Simulation summary

the gas-phase oxidative addition MoCl4 + SiH4 → MoH(SiH3)Cl4 | ωB97M-V//ωB97X-D3(BJ) | Eckart-barrier tunneling enhancement factor at the highest saddle point of the singlet route at 100 °C: 1 | Eckart-barrier tunneling enhancement factor at the highest saddle point of the singlet route at 200 °C: 1 | Eckart-barrier tunneling enhancement factor at the highest saddle point of the singlet route at 300 °C: 1 | Eckart-barrier tunneling enhancement factor at the highest saddle point of the singlet route at 400 °C: 1
Cl-covered Si(001)-2×1, neutral Sb atom on Si's site, 2.36 nm² cell | rev-vdW-DF2//r2SCAN+rVV10 (remark: r2SCAN+rVV10 missed its lab check) | segregation energy from layer 9 to layer 6, negative if favorable: 0.00 eV | segregation energy from the ninth atomic layer to the top atomic layer, with that site's Cl gone to the gas as ½ Cl2 (negative if favourable): 0.33 eV
InAs (space group F-43m) doped with 6.6×10²⁰ cm⁻³ Cd occupying 3.7% of the In sublattice, periodic dopant array, charge state q = 0, cell fixed to the undoped r2SCAN+rVV10 lattice, no SOC | r²SCAN (remark: not checked against measurements) | ε$_v$ − ε$_F$: 0.200 eV | energy difference between the conduction band edge and the Fermi level (E$_c$ − E$_F$): 0.316 eV
amorphous SiO2 with 4.1 OH per nm², tricarbonyl(trimethylenemethane)ruthenium adsorbed on a full inhibitor layer of tris(dimethylamino)(methyl)silane (bound by SiMe(NMe2)3 + H* → SiC5H15N2* + C2H7N; 1.4 per nm²), 1.45 nm² cell | transition-state theory on HSE06-D3(BJ)//r2SCAN+rVV10 (remark: not checked against measurements; one patch of a glass that a learned potential made; the slab has a lower form; with estimated vibrations) | Arrhenius activation energy for molecular desorption (250 °C): 0.58 eV | log10 of the first-order rate constant for molecular desorption in s⁻¹ at 150 °C: 10.6 | log10 of the first-order rate constant for molecular desorption in s⁻¹ at 250 °C: 12.0 | log10 of the first-order rate constant for molecular desorption in s⁻¹ at 350 °C: 12.8
O$_2$-on-Se defect in unsupported monolayer InSe | rev-vdW-DF2 (remark: not checked against measurements) | E$_{form}$ (neutral, O$_2$(g) and Se(s) reservoirs): -2.92 eV
clean Cu(111), methoxo(methyl)bis(methylcyclopentadienyl)hafnium adsorbed on a full inhibitor layer of 3-hexyne (bound by hexyne → C6H9* + ½ H2; 2.7 per nm²), less one molecule per cell,, 1.48 nm² surface unit cell | r2SCAN+rVV10 (remark: not checked against measurements) | molecular adsorption energy (negative if bound): -1.03 eV
InP(100)-(2×2), ending in P dimers with one H each, etch step *PH + HF(g) → F (on 2 In) + *PH-H (HF splitting its H-F bond), surface unit cell of 1.39 nm² | rev-vdW-DF2//r2SCAN+rVV10 (remark: not checked against measurements) | E$_{ads}$ before reaction (negative = bound): -0.33 eV | energy of the product relative to the separated reactants: -0.52 eV
the gas-phase dissociative electron attachment e⁻ + MoCl3 → MoCl2⁻ + Cl | B2GP-PLYP-D3(BJ)//ωB97X-D3(BJ) (remark: not checked against measurements) | 0 K thermochemical threshold energy: 1.63 eV
gas-phase electron-impact dissociative ionization e + Ru(C$_4$H$_6$)(CO)$_3$ → Ru(C$_4$H$_6$)(CO)$_2$⁺ + CO + 2e, ligand: butadiene | B2GP-PLYP-D3(BJ)//ωB97X-D3(BJ) (remark: not checked against measurements) | 0 K thermochemical threshold energy: 9.26 eV
elementary step MoCl$_5$* + * → MoCl$_4$* + Cl* on Mo(321) | harmonic transition-state theory on optB88-vdW//rev-vdW-DF2 (remark: the same calculation in rev-vdW-DF2 missed its lab check on barriers; the saddle has no imaginary mode on a rigid slab; it probably has a faster way to split; the saddle is mainly another motion than the bond's breaking; further bonds break past the saddle) | log10 of the forward rate constant in s⁻¹ at 200 °C: 12.3 | log10 of the forward rate constant in s⁻¹ at 300 °C: 12.3 | log10 of the forward rate constant in s⁻¹ at 400 °C: 12.3 | log10 of the reverse rate constant in s⁻¹ at 300 °C, per site at unit coverages: 0.7 | log10 of the reactive uptake coefficient per gas-surface collision at T = 300 °C: 0.0
α-Al$_2$O$_3$ (space group R$\bar{3}$c, No. 167), defect pair of a vacant O site and Mg at the Al position, charge +1, atom: Al with 5 O at 1.78 to 1.94 Å, 2.2 Å from the defect | PBEsol ΔSCF on r2SCAN geometries (remark: such values missed their lab check, which had only other elements) | change in aluminum 2p binding energy from its perfect-crystal value: 0.71 eV
bare monoclinic HfO2(001), etch step Cl2(g) → Cl (on 1 Hf and 1 O) + Cl (on 2 Hf) (Cl2 breaking its Cl-Cl bond), 1.06 nm² cell | RPBE//r2SCAN+rVV10 (remark: not checked against measurements; a barrierless path may exist; a higher saddle may lie on the way; the saddle covers only a later part of the step; the saddle may be that of another motion; the surface is metastable, as it has a lower form) | barrier height measured from the initial state of the reaction path: -0.02 eV | transition-state energy relative to the separated reactants: -0.39 eV | highest overall barrier between any state and a later state on the energy profile: 0.00 eV
[Cr(C$_2$H$_7$NO)(H$_2$O)$_5$]3+ (solvent: water), octahedral, quartet, ligand bound by 1 alcohol O, protonated at amine N; ligand, in any protonation state: ethanolamine | ωB97M-V/SMD//B3LYP-D4 with 12 explicit outer waters | total IAO charge of the explicit outer hydration shell: 0.73 e
gaseous SnCp, name: (cyclopentadienyl)tin | ωB97M-V//ωB97X-D3(BJ) | E(cation, optimized) − E(cation, neutral geometry): -0.80 eV | energy of the relaxed, rearranged anion relative to the anion at the neutral geometry: -0.43 eV
ReOF + F⁻ channel of DEA to gaseous ReOF$_2$ | PBE0-D3(BJ)//ωB97X-D3(BJ) (remark: not checked against measurements) | 0 K thermochemical threshold energy: 2.17 eV
MoO$_2$I on Si-terminated Mo$_3$Si(110) | rev-vdW-DF2 (remark: this method missed its lab check) | E$_{ads}$ (negative if bound): -4.73 eV | reaction energy to form it from solid molybdenum and gaseous HI, H$_2$O and H$_2$: -2.98 eV